Computed values

Ga8P6AsSb (Amm2, #38) by r2SCAN → lattice constant a 7.867 Å, lattice constant b 7.872 Å, lattice constant c 11.13 Å
TaSi7C8 (Cm) by r2SCAN → density of states within about 0.4 eV of the Fermi level 0.145 states/eV per atom